First-principles data

When an Au8In(100) slab (C2/m) (17.2 Å film) is calculated with GAM, the workfunction is 4.6 eV.

We ran DFT-PBEsol on ZrPbO4 (I4_1md) and found that its formation enthalpy is -2.2 eV atom⁻¹.

We ran r²SCAN+D3(BJ) on MgBi2F12 (P-1) and found that its a is 5.035 Å, its lattice parameter b is 5.452 Å and its unit-cell parameter c is 8.666 Å.

We ran DFT-HSE06 on a neutral Ge-on-Si antisite (Ge_Si) (next to 3 Ge and 1 Si) in Ge3Si5 (I-42m) (64-atom cell) and found that its calculated largest energy gap near the Fermi level is 1.105 eV and its calculated gap between the highest occupied and lowest unoccupied levels is 1.105 eV.

When Au2Ag2In (R3m) is calculated with r²SCAN+D3(BJ)-ATM, the D(E) averaged from about 0.4 eV below to about 0.4 eV above EF is 0.304 states/eV per atom.

When a neutral vacant vanadium site (Va_V) (site 1 of 5) in V12Al3Sn (Pmmm) (32-atom cell, from the pure elements) is calculated with PET-OMat-S (machine-learned potential), the E_form is 2.2 eV.

When Y substituting for Nb in ilmenite-type LiNbO3 (R-3) (1 in 8) is calculated with evGW0@r²SCAN, the calculated largest energy gap near the Fermi level is 6.072 eV and the calculated gap between the highest occupied and lowest unoccupied levels is 6.072 eV. Experiment gives undoped LiNbO3 (R3c) an optical gap of 3.79 eV.

We ran WC on an In-for-Mg substitution (In_Mg) in MgRh2Si (P4/mmm) (1 in 8) and found that its D(E) averaged from about 0.4 eV below to about 0.4 eV above EF is 0.311 states/eV per atom.

We ran vdW-DF3-opt1 on a Bi-for-Sn substitution (Bi_Sn) in Ni3Sn (P6_3/mmc) (1 in 6) (remark: doubtful: the average over energy may be far from the value at the Fermi level itself, and can even change the other way) and found that its D(E) averaged from about 0.4 eV below to about 0.4 eV above EF is 0.824 states/eV per atom.

When the (100) surface of YRh2B2C (I4/mmm) (3.7 Å film) is calculated with SevenNet-l3i5 (machine-learned potential), the surface energy σ is 1.6 J/m^2.

We ran r²SCAN+SOC on a KSrSb(10-10) slab (P6_3/mmc) (10.0 Å film) and found that its valence band maximum below the vacuum level is 3.6 eV.

When a Nb4AgSnC2(11-20) slab (P-6m2) (7.9 Å film) is calculated with DFT-HSE06, the calculated band gap Eg is 0.0 eV.